* GaN, Pd substituting for Ga (Pd_Ga), charge 0, spin 3/2, about C3v symmetry, nucleus: Ga with 4 N at 1.94 to 1.95 Å, 3.21 Å from the atom with the most spin, mean of 3 alike: PBEsol on HSE06 geometries ⁶⁹Ga quadrupole coupling constant 4.06 MHz, integrated spin magnetization in the atom's Voronoi volume 0.008 electrons